Simulation summary

Sn5SSe3Te (R3m) by r2SCAN (remark: doubtful: the gap is so narrow that the bands may be inverted) -> electron effective mass 0.14 mₑ
ordered EuS$_{0.25}$Te$_{0.75}$ (C2/m) by MACE-MPA-0 (machine-learned potential) (remark: without LO-TO splitting) -> top zone-centre optical mode 170 cm^-1
PbSnSSe (R3m) by mBJ (remark: doubtful) -> electron effective mass 0.16 mₑ
HfThI8 (I-4m2) by PBEsol -> V/N 36.9 Å3/atom